{"compound": "Mo(110), with half a layer of O in threefold hollows (2×1)", "system": "surface Mo atom (bonded to O and 10 Mo, and to C of the adsorbate; 1.0 Å below the adsorbate-free surface's top heavy atom) beside intact adsorbed W(CO)6, coverage 0.89 per nm²", "method": "r2SCAN ΔSCF on r2SCAN+rVV10 geometries", "remark": "its lab check passed, but had no case like this; at best metastable, as a reacted form is lower", "Mo 3d5/2 binding energy (referenced to the Fermi level, calibrated to one measured line) [eV]": 227.98, "binding energy offset of the molybdenum 3d5/2 photoemission peak from the substrate's own peak [eV]": 0.09, "initial-state contribution to the substrate-referenced molybdenum 3d5/2 binding-energy shift [eV]": 0.17, "Mo 3d5/2 core-level shift from the substrate line (final-state part only) [eV]": -0.08}